amorphous InGaZnO4 generated with a cooling rate of 3 K/ps, H atom (neighbours Zn at 1.58 Å (which has 3 O), Ga at 1.99 Å (4 O); nearest O at 2.45 and 2.46 Å) at an O vacancy holding one H (charge -1; as H on metal; the missing O was bonded to 1 Ga and 3 Zn; nearest metals Zn at 2.0 Å, Ga at 2.0 Å, In at 2.1 Å, Zn at 2.8 Å and Ga at 2.9 Å) by DFT-r2SCAN (remark: such values missed their lab check, which had only other elements; a learned potential made the glass; metals trap two of the electrons, and in HSE06 such forms are almost never as stable as charge +1) => NQCC C_Q for ²H 0.056 MHz, quadrupolar asymmetry parameter η_Q 0.41
dicobalt hexacarbonyl tert-butylacetylene adsorbed on α-quartz SiO2(0001) with 9.7 geminal silanols per nm², associative (non-dissociative) adsorption at 0.70 nm⁻² by r²SCAN+rVV10 => substrate deformation energy E_def,sub 0.02 eV, energy cost of distorting the adsorbate from its free geometry to its adsorbed geometry 0.01 eV, adsorbate-surface interaction energy relative to the deformed fragments -0.82 eV, nonlocal dispersion contribution to the adsorption energy -0.59 eV